crystal; method; E_rel (start = 0) [eV]
Si: the Si(001) surface with 2 Cl and 2 H added, structure d052fe; PBEsol; -1.53